## Ti₄CN (space group I4̄m2)
r²SCAN results
remark: doubtful: it includes the strain energy of another functional's geometry
E_f: -1.10 eV per atom

## Hf₃C₂N (space group I4/mmm)
MACE-MPA-0 (machine-learned potential) results
E_f: -1.35 eV per atom

## ZnGeHf₂O₆ (space group R3)
LDA results
E_f: -2.90 eV per atom

## InTe (space group P6̄m2), 2D form, 1 layer
PET-MAD-S 1.6+D3(BJ) (machine-learned potential) results
E_f: -0.39 eV per atom

## W3Zr2Si4 (space group C2/m)
GGA-PBE results
remark: doubtful: it includes the strain energy of another functional's geometry
E_f: -0.04 eV per atom

## PtNi₃Al₄ (space group Cmmm)
PET-OMat-S (machine-learned potential) results
E_f: -0.72 eV per atom

## Zr3VN4 (space group Cmmm)
MACE-MPA-0 (machine-learned potential) results
E_f: -1.50 eV per atom

## AgMgZn (space group Cmcm)
LDA results
E_f: -0.01 eV per atom